Simulation summary

At the DFT (r2SCAN) level, rhombohedral Sc2IrAl3 intermetallic (R-3m, No. 166) shows a reflectance dip wavelength of 650 nm and a reflectivity at the dip wavelength of 55 %.
According to r²SCAN+rVV10, C22H28MgN2O10 (P-1) has a VB1–VB2 splitting of 0.02 eV.
According to DFT (r2SCAN), Ni3AsSe (Pmc21) has an interband imaginary permittivity ε″ at 3 eV of 11 and an interband imaginary permittivity ε″ at 5 eV of 5.5.
According to r²SCAN+rVV10, orthorhombic IrSI (Pmmn, No. 59) has a V/N of 24.9 Å³/atom.